First-principles data

| Crystal | Symmetry | Functional | Volume scaling exponent of the magnetic moment | Hydrostatic bulk modulus [GPa] |
|---|---|---|---|---|
| GaMn2Pd4Sb | R-3m, No. 166 | DFT (r2SCAN) | 0.30 | 135 |